r2SCAN+rVV10 gives La$_{5}$Au$_{2}$As (lanthanum gold arsenide) in Pbam a maximum magnetic moment on an individual atom of 0.13 Bohr magnetons, a saturation magnetic polarisation J$_{s}$ of 0.00 T and an abs(P(E$_{F}$)) of 0.00 %.

r2SCAN+U predicts that Ca16SnV15O48 in P-1 (remark: the magnetic order is undecided) has a maximum magnetic moment on an individual atom of 0.84 Bohr magnetons, a saturation magnetic polarisation J$_{s}$ of 0.20 T and an E(lowest non-FM order) − E(FM) of 0.0 meV per magnetic atom.

HSE06 hybrid DFT gives Mg$_{4}$MnO$_{5}$ (magnesium manganese oxide) in Immm a maximum magnetic moment on an individual atom of 4.17 Bohr magnetons, a saturation magnetic polarisation J$_{s}$ of 0.00 T and an E(lowest non-FM order) − E(FM) of -57 meV per magnetic atom.

r2SCAN+rVV10 gives intermetallic Sr$_{4}$Ni in Cmcm a maximum magnetic moment on an individual atom of 0.35 Bohr magnetons, a saturation magnetic polarisation J$_{s}$ of 0.00 T, an abs(P(E$_{F}$)) of 0.00 % and an E(lowest non-FM order) − E(FM) of -15 meV per magnetic atom.